Simulation summary

gaseous Ni(C2Me2)(CO)3 (name: (2-butyne)tricarbonylnickel) was studied in ωB97X-D3(BJ), where its shortest Ni-C distance (center to ligand) equals 1.803 Å, its longest Ni-C distance (center to ligand) equals 2.193 Å, its smallest C-Ni-C angle equals 110 degrees, its largest C-Ni-C angle equals 112 degrees, its smallest C-Ni-C2Me2 angle equals 106 degrees and its largest C-Ni-C2Me2 angle equals 111 degrees.
Within ωB97X-D3(BJ), gaseous Ni(CO)2(OH2)⁻ (doublet, in loosely held pieces, anion of: aquadicarbonylnickel) is found to have a shortest Ni-C distance of 1.759 Å.